| formula | symmetry | functional | result |
|---|---|---|---|
| Ag2FeSiS4 | Pc | r2SCAN shifted to the HSE06 gap | RI (long-wavelength limit) 2.30; optical permittivity ε_opt 5.31; optical constant n at 589 nm 2.40; long-wavelength birefringence 0.045; birefringence at a wavelength of 589 nm 0.051; ν_d 15 |
| Na3CeNp2Te6 | C2/m, monoclinic | r2SCAN+rVV10 shifted to the HSE06 gap | RI (long-wavelength limit) 2.59; optical permittivity ε_opt 6.70; optical constant n at 589 nm 3.17; long-wavelength birefringence 0.311; birefringence at a wavelength of 589 nm 0.950; optical absorption edge at 1 μm⁻¹ (direct transitions only) 1.82 eV |
| Na2CdF4 | Pbam, orthorhombic | r2SCAN shifted to the HSE06 gap | RI (long-wavelength limit) 1.43; optical permittivity ε_opt 2.05; optical constant n at 589 nm 1.44; long-wavelength birefringence 0.010; birefringence at a wavelength of 589 nm 0.011; ν_d 74 |
| Tl2CuNiF6 | P4/mmm, tetragonal | r2SCAN+U shifted to the HSE06 gap | RI (long-wavelength limit) 1.88; optical permittivity ε_opt 3.52; optical constant n at 589 nm 1.99; long-wavelength birefringence 0.120; birefringence at a wavelength of 589 nm 0.229; optical absorption edge at 1 μm⁻¹ (direct transitions only) 2.19 eV |
| Ba3SrNb2O9 | P-3m1, trigonal | r2SCAN shifted to the HSE06 gap | RI (long-wavelength limit) 2.03; optical permittivity ε_opt 4.14; optical constant n at 589 nm 2.08; long-wavelength birefringence 0.039; birefringence at a wavelength of 589 nm 0.043; ν_d 30 |
| Ag2NpBr5 | P1, triclinic | r2SCAN+rVV10 shifted to the HSE06 gap | RI (long-wavelength limit) 2.03; optical permittivity ε_opt 4.12; optical constant n at 589 nm 2.09; long-wavelength birefringence 0.044; birefringence at a wavelength of 589 nm 0.055; ν_d 21 |
| RbNbTeO6 | Imma, orthorhombic | r2SCAN shifted to the HSE06 gap | RI (long-wavelength limit) 1.94; optical permittivity ε_opt 3.77; optical constant n at 589 nm 1.99; long-wavelength birefringence 0.117; birefringence at a wavelength of 589 nm 0.137; ν_d 25 |
| CsYGeSe3 | P21/m, monoclinic | r2SCAN+rVV10 shifted to the HSE06 gap | RI (long-wavelength limit) 2.56; optical permittivity ε_opt 6.55; optical constant n at 589 nm 3.01; long-wavelength birefringence 0.441; birefringence at a wavelength of 589 nm 1.217; optical absorption edge at 1 μm⁻¹ (direct transitions only) 1.68 eV |
| C2H6Ag2N12 | C2/c | r2SCAN+rVV10 shifted to the HSE06 gap | RI (long-wavelength limit) 2.07; optical permittivity ε_opt 4.28; optical constant n at 589 nm 2.61; long-wavelength birefringence 0.511; birefringence at a wavelength of 589 nm 1.438; optical absorption edge at 1 μm⁻¹ (direct transitions only) 2.06 eV |
| Cs2Sn2Se3 | P-1, triclinic | r2SCAN+rVV10 shifted to the HSE06 gap | RI (long-wavelength limit) 2.54; optical permittivity ε_opt 6.48; optical constant n at 589 nm 3.13; long-wavelength birefringence 0.412; birefringence at a wavelength of 589 nm 0.985; optical absorption edge at 1 μm⁻¹ (direct transitions only) 1.91 eV |
| CsLiPuBr6 | P-31c, trigonal | r2SCAN+rVV10 shifted to the HSE06 gap | RI (long-wavelength limit) 1.78; optical permittivity ε_opt 3.18; optical constant n at 589 nm 1.88; long-wavelength birefringence 0.058; birefringence at a wavelength of 589 nm 0.128; optical absorption edge at 1 μm⁻¹ (direct transitions only) 2.28 eV |
| C4H7N5O | P-1, triclinic | r2SCAN+rVV10 shifted to the HSE06 gap | RI (long-wavelength limit) 1.74; optical permittivity ε_opt 3.03; optical constant n at 589 nm 1.78; long-wavelength birefringence 0.439; birefringence at a wavelength of 589 nm 0.484; ν_d 26 |
| C12H15N5O8 | P-1, triclinic | r2SCAN+rVV10 shifted to the HSE06 gap | RI (long-wavelength limit) 1.72; optical permittivity ε_opt 2.97; optical constant n at 589 nm 1.77; long-wavelength birefringence 0.450; birefringence at a wavelength of 589 nm 0.515; ν_d 22 |
| MgCuP | Pnma | r2SCAN shifted to the HSE06 gap | RI (long-wavelength limit) 3.54; optical permittivity ε_opt 12.6; optical constant n at 589 nm 4.26; long-wavelength birefringence 0.084; birefringence at a wavelength of 589 nm 0.429; optical absorption edge at 1 μm⁻¹ (direct transitions only) 1.61 eV |
| Fr2RbGdF6 | Fm-3m, cubic | r2SCAN shifted to the HSE06 gap | RI (long-wavelength limit) 1.50; optical permittivity ε_opt 2.24; optical constant n at 589 nm 1.50; ν_d 89; optical absorption edge at 1 μm⁻¹ (direct transitions only) 8.55 eV; calculated absorption onset relative to the band gap 1.03 eV |
| HgFeF6 | P-1 | r2SCAN+U shifted to the HSE06 gap | RI (long-wavelength limit) 1.86; optical permittivity ε_opt 3.45; optical constant n at 589 nm 2.08; long-wavelength birefringence 0.303; birefringence at a wavelength of 589 nm 0.613; optical absorption edge at 1 μm⁻¹ (direct transitions only) 2.36 eV |